Calculated properties

Formula; Case; Functional; Remark; Initial-state O 1s binding-energy shift (relative to its element's mean in the defect-free film) [eV]; Initial-state O 1s binding-energy shift (relative to the same atom without the defect) [eV]
amorphous-phase InGaZnO4; "O atom (bonded to 3 In; 3.21 Å from the defect) at an O vacancy holding one H (charge -1; as H on metal; the missing O was bonded to 3 In and 1 Zn; nearest metals Zn at 1.6 Å, In at 2.0 Å, In at 2.3 Å, In at 2.5 Å and Ga at 3.6 Å)"; r²SCAN; "not checked against measurements; a learned potential made the glass; metals trap two of the electrons, and in HSE06 such forms are almost never as stable as charge +1; without the cell's charged background, about 0.2 eV higher per unit of positive charge; with the core hole its sign may differ"; -0.38; 0.04